Computed values

NMe3 adsorbed on amorphous SiO2 with 4.1 OH per nm², coverage 0.69 per nm², reacted: C3H10N (with H from the surface, unbound)
functional: rev-vdW-DF2//r²SCAN+rVV10
remark: the same calculation in r2SCAN+rVV10 missed its lab check; one small patch, and a learned potential made the glass; the surface is metastable, as it has a lower form; other products may be lower
reactive adsorption energy relative to the gas-phase molecule (negative = exothermic): -1.25 eV